Crystal, Case, Method, Remark, DFT-r2SCAN energy of side-by-side H2O dissociation products [eV]
Nb2CP MAX phase, (10-10)-oriented surface, r2SCAN, "on (10−10), O next to Nb, H to P", -1.25